Calculated properties

When VWAl (Cmcm) is calculated with r²SCAN, the nearest-neighbour V–Al distance is 2.64 Å and the nearest-neighbour V–W distance is 2.65 Å. We ran r²SCAN on Zr4TaAl3 (I4/mcm) and found that its E_form is -0.4 eV per atom. When Y2Ti3Ge4 (P21/c) is calculated with r²SCAN, the nearest-neighbour Ti–Ge distance is 2.59 Å and the nearest-neighbour Y–Ge distance is 2.86 Å. When Ba7Zr(BO3)6 (R-3) is calculated with r²SCAN, the number of 2p electrons per oxygen atom in filled states is 5.1 and the occupied O 2p band center relative to the valence band maximum is -2.34 eV. When Mg2SnSiP4 (I-4) is calculated with HSE06, the calculated Eg^dir is 2.34 eV, the calculated fundamental gap including spin–orbit effects is 2.33 eV and the calculated direct gap Eg,dir with spin-orbit coupling included is 2.33 eV. We ran r²SCAN on Na2LiCdCl5 (Cmc21) and found that its atomic volume is 23 Å³/atom. When Fr2CeAgI6 (Fm-3m) is calculated with r²SCAN+U, the number of 4d electrons per silver atom in filled states is 10, the occupied Ag 4d band center relative to the valence band maximum is -2.79 eV, the number of 5d electrons per cerium atom in filled states is 1.8, the number of 4f electrons per cerium atom in filled states is 1.2, the occupied Ce 4f band center relative to the valence band maximum is -0.05 eV and the number of 5p electrons per iodine atom in filled states is 5.5. We ran r²SCAN on Ca3(BO3)2 (P-1) and found that its bulk/shear modulus ratio is 1.99, its longitudinal acoustic velocity is 7.01 km s⁻¹, its transverse speed of sound is 3.85 km s⁻¹, its Debye-averaged speed of sound is 4.29 km s⁻¹, its Debye temperature is 564 K and its minimum lattice thermal conductivity is 1.6 W m⁻¹ K⁻¹. We ran r²SCAN+U on CrSbO4 (Cmmm) and found that its atomic volume is 11 Å³/atom. When Mg2FeCoGe2 (Ibam) is calculated with r²SCAN, the mean net atomic charge of Mg from Bader analysis is 1.59 e, the mean net atomic charge of Fe from Bader analysis is -0.09 e, the mean net atomic charge of Co from Bader analysis is -0.29 e and the mean net atomic charge of Ge from Bader analysis is -1.41 e. We ran r²SCAN on ZnPtTeO6 (P-31c) and found that its number of 3d electrons per zinc atom in filled states is 9.9, its occupied Zn 3d band center relative to the valence band maximum is -4.89 eV, its number of 5d electrons per platinum atom in filled states is 7.6, its occupied Pt 5d band center relative to the valence band maximum is -3.71 eV, its number of 5s electrons per tellurium atom in filled states is 0.8 and its occupied Te 5s band center relative to the valence band maximum is -10.11 eV. We ran r²SCAN+U+rVV10 on TlSrTiBr6 (Cc) and found that its in-plane mh* is 13 m₀, its hole DOS effective mass is 8.6 m₀, its effective density of states at the valence band edge at 300 K is 6.3e+20 cm^-3, its VB1–VB2 splitting in the spin channel of the VBM is 0.00 eV and its energy offset to the valence-band maximum of the other spin channel is 0.75 eV.